Computed values

crystal & symmetry & method & result \\
\hline
CuNi$_4$Pd$_3$ & P4mm & r2SCAN meta-GGA & elastic shear modulus 68 GPa; Young's modulus (Y) 182 GPa \\
KTiCd$_5$ & P$\bar{1}$ & r2SCAN meta-GGA & mass density 6.64 g/cm3; decomposition energy ΔE$_d$ (compound minus competing phases) 56 meV atom⁻¹; cohesion energy 1.61 eV/atom; density of states at the Fermi level 0.42 per eV per atom \\
Bi$_2$Se$_6$Te & C2 & r2SCAN+rVV10 & mass density 6.64 g/cm3; decomposition energy ΔE$_d$ (compound minus competing phases) 13 meV atom⁻¹; cohesion energy 2.88 eV/atom; density of states at the Fermi level 0.04 per eV per atom \\
Ca$_3$HfO$_5$ & P6$_3$/mmc & r2SCAN meta-GGA & E$_{form}$ -3.23 eV/atom \\
CuFeMgO$_3$ & P2$_1$/c & r2SCAN+U & mass density 4.92 g/cm3; decomposition energy ΔE$_d$ (compound minus competing phases) 27 meV atom⁻¹ \\
In$_2$O$_4$Sn & P2$_1$/c & r2SCAN+rVV10 & E$_{form}$ -1.74 eV/atom \\
La2MgSnTe6 & P21/m & r2SCAN+rVV10 & mean atomic volume 31.1 Å³ per atom \\
PtCd & P213 & r2SCAN+rVV10 & net magnetization 0.00 μB/atom \\